crystal	case	functional	remark	energy of the transition state relative to the neutral site alone and H2S in the gas [eV]
an O vacancy near the interface of amorphous SiO2 on amorphous InGaZnO4 (model 2)	5.4 Å into the amorphous SiO2 from interface 1, total charge 0, reaction: Si-Si + H2S → Si-SH + H-Si	r²SCAN	one path at one site in one model; an end point may not be fully relaxed; more than one step, with one saddle converged; not checked against measurements	2.16